Simulation summary

gas-phase reaction Ba(OtBu)2 → Ba(OH)(OtBu) + Me2C=CH2
functional: ωB97M(2)//PBE0-D3(BJ)
remark: not checked against measurements
enthalpy of reaction at 298 K: 67.4 kJ mol⁻¹

gas-phase reaction CF2CCHCCF → CFCCHCCF + F
functional: RPBE//PBE0-D3(BJ)
remark: not checked against measurements
enthalpy of reaction at 298 K: 442.5 kJ mol⁻¹

gas-phase reaction Al(N(CH3)2)2(Me-amd) → Al(CH3NCH2)(N(CH3)2)(Me-amd) + H, Me-amd: N,N'-dimethylacetamidinate
functional: ωB97M-V//PBE0-D3(BJ)
remark: not checked against measurements
enthalpy of reaction at 298 K: 367.4 kJ mol⁻¹

gas-phase reaction Hf(OiPr)4 + H2S → Hf(OiPr)3(SH) + iPrOH
functional: ωB97M(2)//PBE0-D3(BJ)
remark: not checked against measurements
enthalpy of reaction at 298 K: 35.4 kJ mol⁻¹

vapor-phase conversion of MoO₂Br₂ and Al(CH₃)₂Cl into MoO₂BrCl and Al(CH₃)₂Br by exchange of ligands
functional: PW6B95-D3(BJ)//ωB97X-D3(BJ)
remark: not checked against measurements
ΔH_rxn at 298 K: 6.7 kJ mol⁻¹

gas-phase reaction Ti(C5Me5)(OMe)3 + H2O → Ti(OH)(OMe)3 + C5Me5H
functional: ωB97M-V//PBE0-D3(BJ)
remark: not checked against measurements
enthalpy of reaction at 298 K: 19.3 kJ mol⁻¹
Gibbs free energy change of the reaction at 298 K and 1 bar: -1 kJ mol⁻¹
Gibbs free energy change of the reaction at 500 K and 1 bar: -14 kJ mol⁻¹
Gibbs free energy change of the reaction at 700 K and 1 bar: -27 kJ mol⁻¹

gas-phase ligand exchange Al(N(CH3)2)3 + AlH3 → AlH(N(CH3)2)2 + AlH2(N(CH3)2)
functional: r2SCAN-D4//ωB97X-D3(BJ)
remark: not checked against measurements
ΔH_rxn at 298 K: -25.5 kJ mol⁻¹

gas-phase reaction ZrCpCl3 → ZrCpCl2 + Cl
functional: r2SCAN-D4//PBE0-D3(BJ)
remark: not checked against measurements
enthalpy of reaction at 298 K: 462.3 kJ mol⁻¹

vapor-phase conversion of RhH(CO)₄ and Al(CH₃)₃ into Rh(CH₃)(CO)₄ and AlH(CH₃)₂ by exchange of ligands
functional: PBE0-D3(BJ)//ωB97X-D3(BJ)
remark: not checked against measurements
ΔH_rxn at 298 K: 75.8 kJ mol⁻¹

gas-phase reaction RhCl(CO)2 → Rh(CO)2 + Cl
functional: ωB97M-V//PBE0-D3(BJ)
remark: not checked against measurements
enthalpy of reaction at 298 K: 359.8 kJ mol⁻¹

the gas-phase protolysis B(CH3)3 + HCl → BCl(CH3)2 + CH4
functional: ωB97M-V//ωB97X-D3(BJ)
ΔH_rxn at 298 K: -97.1 kJ mol⁻¹
reaction Gibbs energy ΔrG at 100 °C and 1 bar: -97.9 kJ mol⁻¹
reaction Gibbs energy ΔrG at 200 °C and 1 bar: -98.3 kJ mol⁻¹
reaction Gibbs energy ΔrG at 300 °C and 1 bar: -98.7 kJ mol⁻¹
reaction Gibbs energy ΔrG at 400 °C and 1 bar: -98.9 kJ mol⁻¹

the gas-phase reaction MoO2Br2 + SiH3NHSiH3 → MoO2(N(SiH3)2)Br + HBr, second reactant: a molecular model of an imide bridge; surface modeled: silicon nitride
functional: r2SCAN-D4//ωB97X-D3(BJ)
remark: not checked against measurements
ΔH_rxn at 298 K: 32.9 kJ mol⁻¹

gas-phase reaction Al(N(CH3)2)2I → Al(N(CH3)2)I + N(CH3)2
functional: RPBE//PBE0-D3(BJ)
remark: not checked against measurements
enthalpy of reaction at 298 K: 299.7 kJ mol⁻¹

gas-phase reaction Al(CH3)BrCl → Al(CH3)Cl + Br
functional: rev-vdW-DF2//PBE0-D3(BJ)
remark: not checked against measurements
enthalpy of reaction at 298 K: 407.2 kJ mol⁻¹

gas-phase reaction RuOF2 → RuF2 + O
functional: PBE0-D3(BJ)
remark: not checked against measurements; a ground state's spin is unsure; spin-orbit coupling is treated only roughly
enthalpy of reaction at 298 K: 388.2 kJ mol⁻¹
entropy change on reaction at a temperature of 298 K and a pressure of 1 bar: 126 J/(mol K)

gas-phase reaction Sb(tBu)3 → SbH(tBu)2 + Me2C=CH2
functional: PBE0-D3(BJ)
remark: not checked against measurements
enthalpy of reaction at 298 K: 74.8 kJ mol⁻¹
reaction entropy at a temperature of 298 K and a pressure of 1 bar: 203 J/(mol K)

gas-phase reaction Al(MeCp)(CH3)2 → Al(MeCp) + C2H6
functional: r2SCAN-D4//PBE0-D3(BJ)
remark: not checked against measurements
enthalpy of reaction at 298 K: 69.6 kJ mol⁻¹

gas-phase proton-transfer reaction TaBr₅ + N₂H₄ → Ta(NH₂NH)Br₄ + HBr
functional: r2SCAN-D4//ωB97X-D3(BJ)
remark: the same calculation in ωB97M-V missed its lab check on transition metals' reaction enthalpies
ΔH_rxn at 298 K: -29.0 kJ mol⁻¹

gas-phase reaction BMe3 + H2S → BMe2(SH) + CH4
functional: CCSD(T)//PBE0-D3(BJ)
remark: not checked against measurements
enthalpy of reaction at 298 K: -84.5 kJ mol⁻¹

gas-phase proton-transfer reaction Rh(CH₂CHCH₂)₃ + HI → Rh(CH₂CHCH₂)₂I + CH₃CHCH₂
functional: r2SCAN-D4//ωB97X-D3(BJ)
remark: the same calculation in ωB97M-V missed its lab check on transition metals' reaction enthalpies
ΔH_rxn at 298 K: -76.0 kJ mol⁻¹

gas-phase reaction HfCp2Cl2 + SiH(OSiH3)3 → HfHCp2Cl + SiCl(OSiH3)3, second reactant: a molecular model of a hydride; surface modeled: silica
functional: r2SCAN-D4//ωB97X-D3(BJ)
remark: not checked against measurements
ΔH_rxn at 298 K: 63.4 kJ mol⁻¹

the gas-phase reaction Co(CH2CHCH2)(CO)3 → Co(CH2CHCH2)(CO)2 + CO
functional: rev-vdW-DF2//PBE0-D3(BJ)
remark: the same calculation in ωB97M-V missed its lab check
enthalpy of reaction at 298 K: 119.4 kJ mol⁻¹

gas-phase reaction SiHF3 → SiF2 + HF
functional: optB88-vdW//PBE0-D3(BJ)
remark: not checked against measurements
enthalpy of reaction at 298 K: 274.0 kJ mol⁻¹

gas-phase silyl group transfer between MoF₆ and Si₂H₆ producing Mo(SiH₃)F₅ and SiH₃F
functional: ωB97M-V//ωB97X-D3(BJ)
remark: not checked against measurements
ΔH_rxn at 298 K: -60.7 kJ mol⁻¹
reaction Gibbs energy ΔrG at 100 °C and 1 bar: -68.7 kJ mol⁻¹
reaction Gibbs energy ΔrG at 200 °C and 1 bar: -70.4 kJ mol⁻¹
reaction Gibbs energy ΔrG at 300 °C and 1 bar: -72.1 kJ mol⁻¹
reaction Gibbs energy ΔrG at 400 °C and 1 bar: -73.6 kJ mol⁻¹